Computed values

Q: What does HSE06 give for the V_B-N_B associate in h-boron nitride [#194] (at the measured lattice, charge 0, spin 1/2, about Cs symmetry, nucleus: B with 3 N at 1.38 to 1.55 Å, 3.7 Å from the atom with the most spin) (remark: in a test radical the isotropic part was over 25% off the all-electron value)?
A: The a_iso(¹¹B) is 5.79 MHz and the ¹¹B anisotropic hyperfine constant b (A∥ = a + 2b) is 5.40 MHz.